## WSi₂ [I4/mmm, #139], suspended (110)-oriented film, 1.14 nm in thickness,, 5 atomic layers, with 5.6 F atoms/nm² adsorbed in an ordered layer on the top face
r²SCAN results
remark: not checked against measurements; magnetic here, unlike the bulk, perhaps spuriously
[E(slab + n F) − E(slab) − (n/2) E(F₂)]/n without ZPE: -3.78 eV